Calculated properties

Task: estimate the PBEsol ΔSCF on r2SCAN+rVV10 geometries result for a surface Zr atom (bonded to 6 O, and to Cl of the adsorbate; 1.7 Å below the adsorbate-free surface's top heavy atom; one of 2 alike) beside intact adsorbed Si(nPr)Cl3 on hydroxylated monoclinic ZrO$_{2}$(-111) surface (4.5 bridging OH/nm²) (adsorbate coverage of 0.75 per nm²) (remark: its lab check passed, but had no case like this; partly dissociated, with a bond stretched by over 18%; at best metastable, as a reacted form is lower; a bond of the surface opens; less sure for a transition metal in a compound).
Answer: Zr 3d5/2 core-level shift with respect to the substrate line 0.19 eV